Calculated properties

Cu2CdGeS2Te2 (space group Fmm2) (-0.75% strain applied along the [001] axis) was studied in r²SCAN, where its ΔE vs. the undeformed cell equals 0.155 meV per atom and its applied uniaxial stress (σ > 0 for tension) equals -0.291 GPa.
HfSb (space group P213) was studied in r²SCAN-L, where its atomic volume equals 22 Å^3/atom.